Simulation summary

At the r2SCAN+U+rVV10 level, K2WBr4Cl2 (space group C2/m, No. 12) shows a mean energy of the filled chlorine 3p states measured from the valence band edge of -2.77 eV.
At the r2SCAN level, AgBiS2 (silver bismuth sulfide) (space group I4_1/amd, No. 141) shows a mean energy of the filled sulfur 3p states measured from the valence band edge of -3.27 eV.